Simulation summary

Crystal & Space group & Case & Theory & Result \\
\hline
ZrTiSnS$_6$ & P3m1 & uniaxial [11$\bar{2}$0] strain of +2%, laterally clamped & rVV10 & energy relative to the unstrained cell 3.405 meV/atom; uniaxial stress, positive in tension 2.406 GPa \\
Al3AsSb2 & P3m1 & -0.8% biaxial strain in the (0001) plane & DFT (PBEsol) & energy relative to the unstrained cell 1.402 meV/atom; mean in-plane stress, positive in tension -1.012 GPa \\
Zr$_2$VAl$_3$ & R$\bar{3}$m & uniaxial [0001] strain of +2.4%, laterally clamped & PET-OMat-S (machine-learned potential) & energy relative to the unstrained cell 5.588 meV/atom; uniaxial stress, positive in tension 4.275 GPa \\
In$_2$NP & P3m1 & (0001) biaxial strain, ε$_∥$ = +1.5%, ε$_⊥$ = 0 & LAK & energy relative to the unstrained cell 4.856 meV/atom; mean in-plane stress, positive in tension 2.666 GPa \\
Sr2HfO4 & Pbam & +1.5% biaxial strain in the (001) plane & DFT (r2SCAN) & energy relative to the unstrained cell 5.135 meV/atom; mean in-plane stress, positive in tension 3.613 GPa \\
GaAl$_3$As$_2$Sb$_2$ & P3m1 & +2.25% [0001]/[11$\bar{2}$0] shear strain & r²SCAN+rVV10+SOC & energy relative to the unstrained cell 1.179 meV/atom; shear stress 0.650 GPa \\
AlBN$_2$ & P3m1 & biaxial ε$_∥$ = +1%, (0001) plane & DFT (r2SCAN) & energy relative to the unstrained cell 2.656 meV/atom; mean in-plane stress, positive in tension 5.560 GPa \\
HfZrO4 & Pmmn & +1.5% shear strain between [010] and [100] & DFT (r2SCAN) & energy relative to the unstrained cell 1.396 meV/atom; shear stress 2.663 GPa \\
Zr3SSe5 & P3m1 & +2% biaxial strain in the (0001) plane, other dimensions held & DFT-LDA & energy relative to the unstrained cell 7.304 meV/atom; mean in-plane stress, positive in tension 2.640 GPa \\
BC8 elemental silicon & - & +5.4% [001]/[110] shear strain & MACE-MPA-0 (machine-learned potential) & energy relative to the unstrained cell 8.678 meV/atom; shear stress 2.723 GPa \\
Cu$_2$Sc$_2$STe$_3$ & C2 & biaxial ε$_∥$ = +1.5%, (100) plane & DFT (PBEsol) & energy relative to the unstrained cell 2.892 meV/atom; mean in-plane stress, positive in tension 1.358 GPa \\
BaSr2CaO4 & Cmmm & -0.8% biaxial strain in the (001) plane & rigid-ion Morse (force field) & energy relative to the unstrained cell 1.004 meV/atom; mean in-plane stress, positive in tension -1.191 GPa \\
tetragonal strontium titanium trioxide & I4/mcm & under uniaxial strain of +2% in the [100] direction & DFT (r2SCAN) & energy relative to the unstrained cell 4.103 meV/atom; uniaxial stress, positive in tension 5.529 GPa \\
tetragonal BaO2 & I4/mmm & +1.5% uniaxial strain along [001] & r²SCAN+D3(BJ)-ATM & energy relative to the unstrained cell 1.459 meV/atom; uniaxial stress, positive in tension 1.827 GPa \\
AlBP$_2$ & Pmn2$_1$ & under uniaxial strain of +1.6% in the [001] direction & DFT-LDA & energy relative to the unstrained cell 2.559 meV/atom; uniaxial stress, positive in tension 3.368 GPa \\
MgBeZn2Te4 & R3m & -2.4% biaxial strain in the (10-10) plane, other dimensions held & DFT (r2SCAN) & energy relative to the unstrained cell 12.36 meV/atom; mean in-plane stress, positive in tension -3.071 GPa \\
Cs$_2$SrPb$_2$Se$_4$ & C2/m & biaxial ε$_∥$ = -1.5%, (001) plane & DFT (PBEsol) & energy relative to the unstrained cell 2.201 meV/atom; mean in-plane stress, positive in tension -0.681 GPa \\
In$_2$GaN$_3$ & P$\bar{3}$m1 & biaxial ε$_∥$ = -1%, (0001) plane & PET-OMat-S+D3(BJ) (machine-learned potential) & energy relative to the unstrained cell 3.136 meV/atom; mean in-plane stress, positive in tension -4.336 GPa \\
Ge2Si & P3m1 & -2.25% biaxial strain in the (0001) plane, other dimensions held & PET-OMat-S (machine-learned potential) & energy relative to the unstrained cell 13.13 meV/atom; mean in-plane stress, positive in tension -4.337 GPa \\
ScAlN2 & I41/amd & +0.75% biaxial strain in the (001) plane & DFT (r2SCAN) & energy relative to the unstrained cell 1.244 meV/atom; mean in-plane stress, positive in tension 2.912 GPa \\
BeAg₂TiS₄ & #121 & -3% axial strain in the [100] direction & r²SCAN+rVV10 & energy relative to the unstrained cell 1.944 meV/atom; uniaxial stress, positive in tension -0.996 GPa \\
Mg$_6$ZnO$_7$ & I4/mmm & biaxial ε$_∥$ = +1.6%, (110) plane & DFT (PBEsol) & energy relative to the unstrained cell 4.264 meV/atom; mean in-plane stress, positive in tension 4.652 GPa \\
Ge$_2$STe & Cm & biaxial ε$_∥$ = +1%, (001) plane & DFT-LDA & energy relative to the unstrained cell 1.114 meV/atom; mean in-plane stress, positive in tension 0.770 GPa \\
Al$_5$N$_2$P$_2$As & R3m & under uniaxial strain of -3% in the [1$\bar{1}$00] direction & PET-OMat-S (machine-learned potential) & energy relative to the unstrained cell 5.160 meV/atom; uniaxial stress, positive in tension -3.321 GPa \\
Cd$_3$PBrI$_2$ & Pm & under uniaxial strain of -0.75% in the [010] direction & DFT (PBEsol) & energy relative to the unstrained cell 0.213 meV/atom; uniaxial stress, positive in tension -0.264 GPa \\
GeSiC$_2$ & P$\bar{6}$m2 & under uniaxial strain of -1% in the [11$\bar{2}$0] direction & GFN1-xTB (tight binding) & energy relative to the unstrained cell 1.741 meV/atom; uniaxial stress, positive in tension -3.059 GPa \\
Mg$_3$ZnO$_4$ & P3m1 & under uniaxial strain of -1% in the [0001] direction & PET-MAD-S 1.6 (machine-learned potential) & energy relative to the unstrained cell 0.547 meV/atom; uniaxial stress, positive in tension -1.528 GPa \\
cubic distrontium silicide & - & biaxial ε$_∥$ = -1.6%, (001) plane & GAM & energy relative to the unstrained cell 5.419 meV/atom; mean in-plane stress, positive in tension -1.238 GPa \\
aluminium monoxycarbide & R$\bar{3}$m & biaxial ε$_∥$ = +3%, (11$\bar{2}$0) plane & vdW-DF & energy relative to the unstrained cell 20.07 meV/atom; mean in-plane stress, positive in tension 9.499 GPa \\
Hg$_4$Se$_3$Te & R3m & biaxial ε$_∥$ = +1.2%, (11$\bar{2}$0) plane & DFT (r2SCAN) & energy relative to the unstrained cell 1.853 meV/atom; mean in-plane stress, positive in tension 0.807 GPa \\
chi-WCo$_3$ & - & biaxial ε$_∥$ = -1%, (0001) plane & PET-OMat-S (machine-learned potential) & energy relative to the unstrained cell 3.983 meV/atom; mean in-plane stress, positive in tension -5.691 GPa \\
Ga2NAs & P3m1 & +1.5% biaxial strain in the (11-20) plane, other dimensions held & DFT (r2SCAN) & energy relative to the unstrained cell 5.136 meV/atom; mean in-plane stress, positive in tension 3.343 GPa \\